DFT results

DFT-PBEsol gives Ti₆C₅F (C2/m, no. 12) a mean density of states in a window of roughly ±0.4 eV centred on E_F of 0.316 states/eV per atom.
MS0 predicts that N_O (site 14 of 15) in Magnéli phase Ti₈O₁₅ (site fraction 1/30) has a mean density of states in a window of roughly ±0.4 eV centred on E_F of 0.331 states/eV per atom, a DOS spin polarization near E_F of 41.40 %, a net spin magnetisation per cell of 2.993 μB and a largest local magnetic moment (spin contribution) of 0.403 μB.